1. NH2-covered Al/Ni-terminated NiAl(110), periodic surface cell of 0.94 square nanometres: r²SCAN+rVV10//rev-vdW-DF2 (remark: not checked against measurements) adsorbate formation energy averaged over the layer, 1.1 nm⁻², with chemical potentials set by NH3(g) and H2(g) -0.46 eV, adsorbate formation energy averaged over the layer, 4.3 nm⁻², with chemical potentials set by NH3(g) and H2(g) -0.50 eV, adsorbate formation energy averaged over the layer, 6.4 nm⁻², with chemical potentials set by NH3(g) and H2(g) -0.48 eV, adsorbate formation energy averaged over the layer, 8.5 nm⁻², with chemical potentials set by NH3(g) and H2(g) -0.46 eV